Computed values

We ran ωB97X-D3(BJ) on the pre-reactive complex for the protonolysis reaction RhCl₃ + CH₃CH₂OH → Rh(CH₃CH₂O)Cl₂ + HCl in the gas phase (singlet) and found that its Σq_Hirshfeld (atoms of reactant 1) is -0.20 e.